Simulation summary

Calculations on Mg3Pt4Zn in I4/mmm with PBEsol yield a formation energy from the elements of -0.76 eV atom⁻¹.

With WC, we obtain for RbSnInF6 in P1 (remark: doubtful: it includes the strain energy of another functional's geometry) a formation energy from the elements of -2.47 eV atom⁻¹.

With LDA, we obtain for AgCsTe in P4/nmm (remark: doubtful: it includes the strain energy of another functional's geometry) a formation energy from the elements of -0.57 eV atom⁻¹.

With PBEsol, we obtain for CaLi2Br4 in C2/m a formation energy from the elements of -1.87 eV atom⁻¹.

Calculations on Ga2Al3As4Bi in R3m with PBEsol yield a formation energy from the elements of -0.24 eV atom⁻¹.

Calculations on ZnCa2Sr in P4mm with LDA yield a formation energy from the elements of -0.09 eV atom⁻¹.

With r²SCAN+SOC, we obtain for Rh2LaSi2C in I4/mmm a formation energy from the elements of -0.93 eV atom⁻¹.

Calculations on BeCdSSe in Pmm2 with r²SCAN+rVV10 yield a formation energy from the elements of -0.85 eV atom⁻¹.

With MS-PBEl, we obtain for Y2MgSiO6 in I4/m a formation energy from the elements of -3.10 eV atom⁻¹.

Calculations on NiCu3 in Fm-3m with PBEsol yield a formation energy from the elements of 0.04 eV atom⁻¹.

Calculations on Sc2O3 (scandium(III) oxide) in P63/mmc with PBEsol yield a formation energy from the elements of -3.54 eV atom⁻¹. Experimentally, Sc2O3 (Ia-3) has a formation enthalpy of -1906.7 kJ/mol (298 K).

With TPSS, we obtain for GaPdHfLi in F-43m a formation energy from the elements of -0.58 eV atom⁻¹.